A surface Hf atom (bonded to 4 F and 4 O; 2.2 Å below the adsorbate-free surface's top heavy atom) beside intact adsorbed HCOOH on fluorinated (-111) surface of monoclinic HfO₂ with 18.3 F atoms per nm² (surface coverage 0.76 nm⁻²) was studied in r2SCAN ΔSCF on r2SCAN+rVV10 geometries (remark: its lab check passed, but had no case like this; the surface is metastable, as it has a lower form; a bond of the surface opens; less sure for a transition metal in a compound), where its ΔE_B(Hf 4f7/2) relative to the substrate line equals 0.96 eV, its Hf 4f7/2 XPS shift due to initial-state effects, measured from the substrate's own peak equals 0.60 eV and its final-state contribution to the Hf 4f7/2 core-level shift relative to the substrate peak equals 0.36 eV.